Crystal, Space group, Case, Method, Result
Ni2GaAs, Pmn21, "(100) surface, 3.4 Å film", PBEsol, density of states within about 0.2 eV of the Fermi energy 0.803 states/eV per atom
tetragonal Ru3Ga(100), I4/mmm, 3.7 Å film, r2SCAN, density of states within about 0.2 eV of the Fermi energy 0.768 states/eV per atom
tetragonal TiReFeCo, P4mm, -, LDA, density of states within about 0.2 eV of the Fermi energy 1.319 states/eV per atom; ⟨vF⟩ 1.778 10⁵ m/s; spin polarization P close to the Fermi level -27.28 %; maximum local spin moment 1.219 Bohr magnetons
ZrTi2N3, Immm, -, PBE, density of states within about 0.2 eV of the Fermi energy 0.428 states/eV per atom
trigonal NiCuAl3(11-20), P3m1, 8.1 Å film, PBEsol, density of states within about 0.2 eV of the Fermi energy 0.327 states/eV per atom
Ta3Ti, Fm-3m, "(110) surface, 4.7 Å film", r2SCAN, density of states within about 0.2 eV of the Fermi energy 1.206 states/eV per atom
alpha-molybdenum digermanide(010), -, 7.0 Å film, PBE, density of states within about 0.2 eV of the Fermi energy 0.468 states/eV per atom
hexagonal MoSiC2(11-20), P63mc, 6.2 Å film, PBE, density of states within about 0.2 eV of the Fermi energy 0.426 states/eV per atom
TcO2, P21/c, "(010) surface, 9.5 Å film", r2SCAN, density of states within about 0.2 eV of the Fermi energy 0.505 states/eV per atom
trigonal Nb3W2Mo, P3m1, -, LDA, density of states within about 0.2 eV of the Fermi energy 0.619 states/eV per atom
tetragonal La2Bi(100), I4/mmm, 4.6 Å film, PBEsol, density of states within about 0.2 eV of the Fermi energy 1.984 states/eV per atom
LiBeIrCu, F-43m, "(110) surface, 5.9 Å film", r2SCAN, density of states within about 0.2 eV of the Fermi energy 0.396 states/eV per atom
α-silver(II) fluoride, Pbca, "atomically thin sheet, 1 layer", revPBE+D3(BJ), density of states within about 0.2 eV of the Fermi energy 0.831 states/eV per atom
tetragonal HfNbC2(110), P4/mmm, 9.1 Å film, PBEsol, density of states within about 0.2 eV of the Fermi energy 0.234 states/eV per atom
Mg3Au, P63/mmc, -, PBE, density of states within about 0.2 eV of the Fermi energy 0.293 states/eV per atom
Ni2GeSi, Pmc21, -, PBE, density of states within about 0.2 eV of the Fermi energy 0.274 states/eV per atom